Within r²SCAN+rVV10, a free-standing (101) film of 5 cation layers cut from tetragonal (P42/nmc) Hf0.5Zr0.5O2 (indexed on a 3.6 × 3.6 × 5.2 Å cell, Hf and Zr in alternate planes, with 1 HCl taken up on each face per 45 Å² cell) (remark: not checked against measurements; sensitive to the arrangement of H) is found to have a magnitude of the vacuum potential step across the slab of 0.01 eV and a ΔIP vs. bare film (bulk VBM reference, mean of both surfaces) of 0.50 eV.
the oxidation of the Si-Si bond in the SiGe cluster model SiH(GeH3)2-SiH3 by aqueous H2O2 (3 further explicit waters, etchant at 1 mol/L, one-step oxidation) was studied in ωB97M-V/C-PCM//B3LYP-D4 (remark: this method missed its lab check), where its Δ‡G at 25 °C (greatest increase from the reactants or any preceding local minimum) equals 145.3 kJ/mol and its log10 of the Eyring rate constant per bond (s⁻¹) at 25 °C and 1 M etchant equals -12.7.
the W(CO)* ⟶ W* + CO* dissociation on the Si-terminated (112) facet of WSi2 (tetragonal phase) was studied in harmonic transition-state theory on rev-vdW-DF2 (remark: this method missed its lab check on barriers), where its log10 of the rate constant of the forward reaction in s⁻¹ at 200 °C equals -1.6, its log10 of the rate constant of the forward reaction in s⁻¹ at 300 °C equals 1.0, its log10 of the rate constant of the forward reaction in s⁻¹ at 400 °C equals 2.6 and its base-10 logarithm of the per-site reverse rate constant in s⁻¹ at 300 °C and unit coverages equals 13.1.
Within HSE06-D3(BJ)//r²SCAN+rVV10, bis(ethylcyclopentadienyl)ruthenium adsorbed on a full inhibitor layer of (dimethylamino)trimethylsilane (bound by SiMe3(NMe2) + H* → SiC3H9* + C2H7N; 3.4 per nm²) on Si(100)-2×1 fully covered by H–Si–Si–OH dimers with the same orientation along the row (1.18 nm² cell) (remark: not checked against measurements; crowded by its periodic images) is found to have an E_ads of the molecule (negative = bound) of -0.68 eV.
Within scalar-relativistic ωB97M-V, a pair of neutral Ne and Ge atoms in vacuum (lowest electronic state found, head-on collision, by centre-of-mass energy) (remark: not checked against measurements) is found to have a closest-approach distance at 1 eV of 1.916 Å, a closest-approach distance at 3 eV of 1.634 Å, a closest-approach distance at 10 eV of 1.341 Å, a closest-approach distance at 30 eV of 1.101 Å, a closest-approach distance at 100 eV of 0.863 Å and a closest-approach distance at 300 eV of 0.644 Å.
the gas-phase ion-pair dissociation e⁻ + MoFCl4 → MoFCl3⁺ + Cl⁻ + e⁻ was studied in B2GP-PLYP-D3(BJ)//ωB97X-D3(BJ) (remark: not checked against measurements), where its thermodynamic threshold energy at 0 K equals 7.50 eV.
Manganese replacing lanthanum (Mn_La) in hexagonal La2O3 in P-3m1, No. 164 (net spin 3 μB at charge +1 and 4 μB at charge 0, in a metastable form at charge 0) was studied in DD-r²SCAN (remark: one charge is never the lowest (negative U); such barriers missed their lab check, and real ones can be far lower), where its Marcus activation energy for electron capture by the defect in charge state +1 equals 0.94 eV.
gas-phase ion-pair production with cation rearrangement (e⁻ + RuH2Cl2 → RuH2Cl⁺ + Cl⁻ + e⁻) was studied in B2GP-PLYP-D3(BJ)//ωB97X-D3(BJ) (remark: not checked against measurements; a ground state's spin is unsure), where its thermodynamic threshold energy at 0 K equals 8.43 eV.
Within HSE06 hybrid DFT, oxygen vacancy in TiN(001)/amorphous Al2O3/TiN(001) capacitor stack with 5.2 nm⁻² of additional oxygen (2.1 Å from the electrode's outer plane at interface 2, at a site bonded to 1 Al + 1 Ti, 8.6×10¹³ per cm²) (remark: one site in one model) is found to have a number of electrons transferred from the defect to the electrode (Bader) of 0.79.
Within r²SCAN+rVV10, 4H-SiC(0001), with one H on each top Si atom, after adsorbing 1.0 HF per nm² (0.98 nm² cell) (remark: a rebuilt layer, which a real surface needn't reach; on the hexagonally stacked one of this polytype's two terraces) is found to have a Q_Bader (mean) of added F bound to 1 Si of -0.88 e and an average F-Si distance for added F with 1 bonded Si neighbors of 1.608 Å.
H atom transfer from adsorbed HN(CH3)2 to the Al-terminated Al3Ti(110) surface, leaving N(CH3)2* was studied in rev-vdW-DF2 (remark: this method missed its lab check), where its activation energy (E_a) relative to the adsorbed reactant state equals 1.17 eV and its transition-state energy referenced to the vapor-phase reactant equals 0.03 eV.
Within r²SCAN+rVV10, the etch step HBr(g) → Br (on 1 Hf) + H (on 1 O) (HBr splitting its H-Br bond, starting over Hf and O) on monoclinic HfO2(001), hydroxylated, with 7.6 bridging OH groups per square nanometre (1.06 nm² cell) (remark: not checked against measurements) is found to have a reaction energy with the separated reactants as the zero of energy of -1.66 eV.
Within r²SCAN+rVV10, a supported W_5 cluster on 1L HfS2 (1T polytype) (lowest heaped or upright form) is found to have a shortest W-W bond length in the cluster of 2.44 Å, a shortest distance to a surface S atom of 2.24 Å, a q_B(cluster) of 1.90 e, a net spin magnetisation of the cluster by Hirshfeld partitioning of 0.1 μB and a cluster/support interaction energy with the isolated cluster kept at its adsorbed geometry (positive for attraction) of 8.28 eV.
Within RPBE ΔSCF on r²SCAN+rVV10 geometries, a W atom (in F5W; bonded to 5 F, and to 2 Al of the surface) of reacted WF6 (split into F5W (on Al) and F (on Al)) on bare Al(111) slab (coverage 0.91 per nm²) (remark: its lab check passed, but had no case like this; its calibration, in a metal, may not carry over; other products may be lower; less sure for a transition metal in a compound) is found to have a W 4f7/2 core-level binding energy relative to E_F (calibrated against one experimental peak) of 32.98 eV.
*OBO → *BO + *O over Mo(321) was studied in harmonic transition-state theory on optB88-vdW//rev-vdW-DF2 (remark: the same calculation in rev-vdW-DF2 missed its lab check on barriers), where its log10 of the rate constant of the forward reaction in s⁻¹ at 200 °C equals 4.5, its log10 of the rate constant of the forward reaction in s⁻¹ at 300 °C equals 6.0, its log10 of the rate constant of the forward reaction in s⁻¹ at 400 °C equals 7.1 and its base-10 logarithm of the per-site reverse rate constant in s⁻¹ at 300 °C and unit coverages equals 4.5.
Within rev-vdW-DF2, BuSH adsorbed on bare cubic TaN(100), distorted (coverage 0.65 per nm², intact) (remark: the thin slab distorts; the surface is metastable, as it has a lower form) is found to have a shortest S_ads–Ta_surf bond distance of 2.63 Å.